Relaxed structures from a DFT study of amorphous Ru45Ta30N25; melt-quenched

They can include metastable forms, forms that only their symmetry keeps from distorting, and reference structures, such as a clean host or a free molecule. Many lattices were held, and may come from another functional. Learned potentials proposed many of the starting structures, and made any amorphous part.

A cell of the glass (35 N, 63 Ru and 42 Ta atoms), relaxed in PBEsol with its volume free:
140
Lattice="12.2715 0 0 0 12.2715 0 0 0 12.2715" pbc="T T T"
Ru 3.303 3.391 0.189
Ru 3.663 6.158 0.246
Ru 0.319 0.182 0.426
Ta 0.616 2.934 0.422
N 6.586 8.015 0.432
Ta 11.776 5.743 0.545
N 5.575 5.451 0.582
Ta 5.947 3.419 0.657
N 9.598 5.236 0.865
Ta 7.57 6.055 0.947
Ta 4.687 8.808 0.869
N 7.361 10.742 0.891
Ru 2.16 9.249 0.969
N 10.616 7.424 1.196
Ru 2.886 11.623 1.211
Ru 4.581 1.163 1.269
Ta 8.649 2.053 1.349
N 6.652 1.391 1.463
Ta 9.452 11.25 1.452
Ru 5.403 10.927 1.801
Ru 10.492 3.753 1.969
Ru 1.918 4.685 1.961
Ru 2.075 1.666 2.06
Ta 12.157 8.413 2.078
Ta 7.446 9.058 2.125
N 0.85 6.395 2.177
N 11.204 10.241 2.292
Ru 11.485 1.242 2.356
Ru 5.141 5.677 2.521
N 8.244 7.304 2.46
Ta 2.74 7.263 2.633
N 9.534 0.594 2.744
Ta 0.76 11.17 2.662
Ru 4.142 3.294 2.77
Ta 9.918 6.254 2.779
N 1.577 9.117 2.985
Ru 3.252 10.077 3.224
N 8.737 10.278 3.2
Ru 7.928 4.007 3.312
Ta 6.43 1.948 3.409
Ta 0.413 3.244 3.561
N 11.217 4.828 3.642
Ru 5.454 8.905 3.637
N 11.27 7.652 3.786
Ta 6.965 6.67 4.008
Ta 10.402 11.401 4.116
Ta 9.685 2.06 4.217
Ta 3.068 1.278 4.33
Ta 0.364 6.16 4.285
N 6.656 0.273 4.574
N 4.764 2.44 4.586
N 2.366 6.647 4.599
Ta 7.308 10.546 4.598
Ru 4.853 11.428 4.638
N 0.167 11.499 4.586
Ru 2.612 4.585 4.721
N 8.8 5.982 4.724
Ru 4.382 6.851 4.891
Ta 5.375 4.357 5.092
Ru 2.083 11.32 5.124
N 1.778 2.568 5.239
N 11.356 2.968 5.32
Ta 0.149 1.06 5.505
Ta 10.131 4.702 5.556
Ta 11.226 8.642 5.558
N 10.265 0.615 5.711
Ru 7.702 3.037 5.852
Ru 8.234 0.342 5.971
Ta 3.913 9.393 6.036
Ta 5.581 1.329 6.132
Ru 6.454 8.153 6.091
N 10.63 10.459 6.087
Ru 9.19 7.43 6.217
Ru 7.487 5.558 6.438
Ru 8.768 9.898 6.465
Ta 0.753 3.936 6.555
Ta 2.441 6.586 6.667
Ru 10.135 2.331 6.873
Ru 11.86 6.369 6.856
Ru 1.242 9.641 6.938
Ru 6.136 10.634 7.039
Ru 3.762 11.974 7.056
Ru 2.423 1.906 7.201
Ru 5.114 6.232 7.279
N 12.14 8.291 7.397
Ru 3.379 4.314 7.549
N 2.776 8.507 7.596
Ru 1.157 11.987 7.621
Ta 10.618 11.994 7.612
Ru 5.977 3.873 7.702
Ru 8.51 3.819 8.205
Ta 7.637 1.41 8.291
Ru 0.037 2.037 8.27
Ru 11.05 4.334 8.263
Ru 9.401 6.127 8.29
Ru 7.744 8.292 8.351
Ru 4.601 1.991 8.453
Ta 10.5 8.49 8.616
Ta 5.014 8.533 8.684
Ta 8.236 10.818 8.733
Ru 1.197 5.316 8.796
Ru 2.993 10.142 8.946
Ru 6.95 5.704 9.116
Ta 1.316 7.881 9.052
N 10.329 10.452 9.107
N 9.177 0.356 9.225
Ta 5.476 11.88 9.259
Ru 2.815 0.38 9.413
Ru 3.668 6.295 9.373
Ru 0.095 10.404 9.356
Ru 10.004 2.193 9.524
Ta 2.28 3.051 9.749
N 6.493 8.434 9.975
Ru 0.306 0.615 10.193
N 6.722 1.166 10.232
Ru 7.001 3.167 10.175
Ru 4.635 4.198 10.192
Ru 11.47 6.234 10.236
N 11.955 8.426 10.253
N 7.01 10.992 10.424
Ru 11.915 3.656 10.473
Ru 8.919 7.165 10.511
Ta 10.251 11.8 10.773
Ru 3.332 8.473 10.947
Ru 4.871 1.653 11.01
N 7.632 5.798 11.125
Ta 5.737 6.833 11.141
Ta 9.277 4.425 11.229
Ru 1.81 10.823 11.215
Ru 4.324 10.909 11.324
Ru 1.637 5.256 11.371
Ta 7.606 9.371 11.43
Ru 2.423 1.14 11.733
Ru 0.983 7.77 11.657
Ta 10.569 8.455 11.767
N 9.607 10.175 11.899
Ta 6.878 0.145 12.021
Ru 10.699 1.886 11.993
N 7.797 3.289 12.1
N 8.984 0.504 12.226

A cell of the glass (35 N, 63 Ru and 42 Ta atoms), relaxed in PBEsol with its volume free:
140
Lattice="12.2144 0 0 0 12.2144 0 0 0 12.2144" pbc="T T T"
Ru 12.113 2.197 0.047
Ru 10.351 0.41 0.076
N 1.321 3.992 0.132
Ta 6.926 4.684 0.311
N 0.807 6.867 0.378
Ta 5.492 1.927 0.646
N 6.616 8.763 0.744
Ta 2.441 2.539 0.944
Ta 12.022 5.089 0.865
N 8.512 3.589 1.111
Ru 8.609 8.414 1.219
N 11.961 9.615 1.201
Ru 8.289 11.146 1.155
Ru 8.197 1.656 1.295
Ta 0.547 11.548 1.299
Ru 9.737 6.033 1.434
N 3.482 6.521 1.382
Ru 4.405 4.66 1.497
Ta 5.569 7.15 1.482
Ta 3.619 11.785 1.528
Ru 10.301 3.168 1.894
N 6.061 3.528 1.901
N 1.918 0.846 2.024
Ta 3.107 8.565 1.957
Ta 11.872 7.752 2.071
Ru 5.811 10.1 2.114
N 2.184 10.394 2.074
N 4.816 1.004 2.477
N 12.103 3.865 2.531
Ru 10.397 10.016 2.46
Ru 10.066 0.404 2.56
N 2.78 3.821 2.625
Ru 0.108 1.68 2.669
Ru 7.566 6.512 2.807
Ta 6.74 0.233 2.981
Ta 7.855 4.019 3.05
N 1.573 7.702 2.999
N 4.787 8.391 3.006
Ta 2.634 5.86 3.178
Ta 4.589 2.887 3.428
Ru 8.019 9.655 3.355
Ru 9.71 7.62 3.548
Ta 10.951 5.115 3.763
N 8.633 0.821 3.937
Ru 5.464 5.619 4.02
Ru 4.413 11.51 4.036
Ru 2.193 0.909 4.104
Ta 1.305 3.486 4.107
Ta 1.885 10.218 4.083
Ru 12.093 11.644 4.059
Ru 9.974 2.298 4.343
N 0.806 5.492 4.328
N 6.009 1.82 4.56
N 9.286 4.239 4.647
Ta 5.969 8.205 4.685
N 3.618 5.977 4.843
Ru 11.334 9.219 4.8
Ta 9.488 11.34 4.834
Ta 0.834 7.461 4.923
N 4.947 9.96 5.018
N 3.2 2.751 5.068
Ru 7.958 5.748 5.258
Ru 6.294 3.687 5.414
N 2.499 8.775 5.43
Ru 6.685 10.834 5.372
Ta 12.015 1.424 5.606
Ta 7.589 1.261 5.681
Ru 8.576 8.839 5.674
Ta 4.482 1.076 5.881
Ru 10.417 6.803 6.016
N 0.744 3.173 6.132
Ru 0.195 5.12 6.267
Ru 1.943 11.791 6.251
Ta 3.772 4.428 6.374
Ru 3.237 7.188 6.484
Ta 10.018 4.119 6.574
Ru 5.823 6.074 6.63
N 5.28 8.022 6.639
Ta 3.793 10.062 6.659
Ru 11.418 11.19 6.662
Ru 2.271 2.11 6.829
Ru 1.044 9.277 6.78
N 8.554 2.583 6.926
N 2.191 5.555 7.141
Ta 10.606 8.894 7.326
Ru 8.613 11.053 7.254
Ru 10.182 1.301 7.362
Ru 6.762 9.292 7.478
Ta 8.218 6.903 7.583
Ru 6.033 12.002 7.618
Ru 7.497 4.199 7.718
Ru 5.515 2.511 7.788
Ta 0.841 7.002 7.918
Ru 12.16 3.069 7.993
Ru 0.532 0.463 8.244
Ru 3.311 0.335 8.496
Ta 7.857 1.324 8.508
Ru 10.948 5.632 8.692
Ta 4.995 7.73 8.72
N 3.608 9.354 8.656
Ru 5.431 4.903 8.904
Ta 1.736 10.378 8.943
Ru 3.029 5.908 8.981
Ta 3.37 2.917 9.081
Ru 9.528 3.403 9.085
Ru 8.969 9.065 9.226
N 9.335 6.834 9.258
Ta 10.224 11.478 9.284
N 6.287 9.313 9.446
Ru 11.806 9.124 9.557
Ta 4.806 10.717 9.708
Ru 7.48 11.15 9.791
Ru 5.456 1.189 10.041
Ru 11.026 1.615 9.99
Ru 7.714 5.695 9.982
Ru 1.409 1.578 10.193
Ru 7.012 3.235 10.173
Ta 0.671 3.978 10.319
N 2.777 4.415 10.324
Ru 2.875 8.236 10.299
Ru 0.488 6.658 10.443
N 11.25 5.188 10.807
Ru 0.117 11.615 10.836
Ru 5.135 6.376 10.989
Ta 6.943 8.238 10.994
Ta 10.146 7.023 11.094
Ta 8.026 1.054 11.22
Ru 4.602 3.695 11.219
N 8.993 11.401 11.25
N 8.912 8.638 11.328
Ru 2.633 10.799 11.329
Ru 3.444 0.882 11.351
Ta 9.718 3.876 11.546
N 8.717 5.666 11.828
Ta 2.604 5.856 11.791
Ta 0.76 8.852 11.791
Ta 10.344 9.984 11.958
N 2.835 8.993 12.146
Ru 4.777 9.315 12.075
Ru 6.028 11.647 12.2

A cell of the glass (35 N, 63 Ru and 42 Ta atoms), relaxed in PBEsol with its volume free:
140
Lattice="12.2792 0 0 0 12.2792 0 0 0 12.2792" pbc="T T T"
Ta 8.487 6.168 0.005
Ta 1.886 7.318 0.034
Ru 0.385 3.586 0.127
Ru 2.798 11.778 0.235
Ru 3.526 1.963 0.351
Ta 0.232 9.592 0.437
Ta 8.729 2.82 0.505
N 9.233 8.022 0.478
Ta 0.767 1.005 0.586
N 0.969 5.486 0.566
N 3.585 6.456 0.701
N 6.735 5.316 0.802
Ru 9.625 9.918 0.782
Ru 8.911 0.168 0.874
Ta 2.784 4.603 1.142
Ru 10.374 4.691 1.108
N 5.292 1.23 1.205
Ta 5.787 3.427 1.411
Ru 3.034 9.576 1.376
Ru 7.099 10.836 1.541
Ru 10.792 1.964 1.631
N 0.58 7.882 1.694
Ta 5.542 8.614 1.783
Ru 11.378 11.591 2.009
Ta 4.623 11.817 2.13
N 3.86 3.055 2.187
Ru 8.405 8.084 2.198
N 7.695 3.272 2.264
Ru 6.964 1.203 2.479
Ta 0.345 5.923 2.525
N 0.601 0.791 2.622
Ru 3.409 7.229 2.561
Ru 11.128 8.578 2.56
Ta 7.326 5.539 2.739
Ta 1.783 11.274 2.904
Ta 2.242 2.141 3.018
N 11.115 4.657 3.01
N 5.698 10.246 3.037
N 1.702 4.36 3.063
N 6.681 7.433 3.09
Ru 9.985 6.329 3.241
Ru 9.267 10.455 3.172
N 5.605 4.661 3.325
N 3.276 0.454 3.424
Ta 9.414 3.559 3.41
Ru 1.44 8.604 3.356
Ru 9.321 0.609 3.469
Ru 3.623 4.801 3.673
Ru 3.919 9.569 3.986
N 10.561 2.107 4.054
Ru 5.097 2.768 4.191
Ta 6.921 11.301 4.298
N 8.524 5.218 4.43
Ta 5.225 6.956 4.413
Ta 11.976 0.79 4.51
Ta 11.715 10.085 4.522
Ru 9.584 8.464 4.711
N 8.116 9.782 4.656
Ru 11.954 7.211 4.821
Ru 4.622 0.164 4.927
Ru 7.422 1.661 4.946
N 1.21 2.233 4.897
N 1.089 11.535 4.88
Ru 2.509 6.876 5.001
Ta 1.152 4.318 5.085
N 10.828 11.677 5.479
Ta 7.273 4.093 5.716
N 11.859 5.425 5.737
N 5.876 5.554 5.757
Ta 9.82 5.882 5.918
Ta 2.703 10.974 5.93
Ru 9.894 2.599 5.967
Ta 2.891 1.861 6.077
N 5.697 8.183 6.065
Ta 4.138 4.524 6.279
Ru 1.102 8.876 6.259
Ru 5.25 10.228 6.337
N 2.263 5.298 6.545
N 9.013 7.671 6.519
Ru 5.425 2.009 6.62
Ta 7.684 9.382 6.714
Ru 0.266 2.028 6.82
Ta 3.695 8.251 6.792
Ru 0.217 11.49 6.848
Ru 6.942 12.208 6.85
Ta 0.749 6.523 7.211
Ta 10.846 8.731 7.153
N 9.44 10.294 7.198
Ta 9.853 12.269 7.152
Ru 11.445 4.214 7.316
Ru 7.966 2.066 7.48
Ta 6.168 6.534 7.512
Ru 4.307 12.232 7.683
Ru 8.759 4.59 7.905
N 4.257 6.743 8.026
Ta 1.764 3.813 8.095
Ru 1.931 0.594 8.253
Ru 6.094 3.765 8.303
N 7.014 8.224 8.305
Ru 2.048 10.162 8.344
Ru 10.139 2.472 8.638
Ta 8.804 7.119 8.565
Ru 3.789 2.478 8.732
Ru 11.133 6.243 8.907
Ru 6.581 10.894 8.896
Ru 11.806 0.721 9.038
Ru 11.535 10.44 9.017
Ru 9.029 10.04 9.146
Ru 5.995 1.159 9.205
Ru 4.395 10.139 9.246
Ru 3.045 7.772 9.311
Ta 4.325 5.238 9.363
Ru 8.412 0.358 9.537
Ta 0.488 8.396 9.661
Ru 12.117 3.794 9.804
Ru 1.529 5.876 9.787
Ru 7.055 5.56 9.968
Ta 7.8 2.892 10.09
Ru 3.809 0.292 10.296
Ta 6.596 8.528 10.313
Ru 1.558 1.847 10.491
N 8.196 7.231 10.542
Ta 1.106 11.46 10.51
Ru 9.671 4.434 10.64
Ta 10.02 8.392 10.818
Ru 5.16 3.203 10.857
Ru 2.642 3.99 10.881
Ru 2.699 9.57 11.053
Ta 10.359 11.635 11.1
Ru 10.991 2.07 11.175
N 9.138 1.174 11.312
Ru 7.755 10.677 11.325
Ta 11.668 5.909 11.475
N 12.012 7.962 11.565
Ru 5.055 10.279 11.818
Ta 6.288 0.529 11.855
N 6.806 2.677 11.927
Ta 5.254 6.066 11.967
N 5.685 8.101 12.105
N 12.106 11.565 12.217
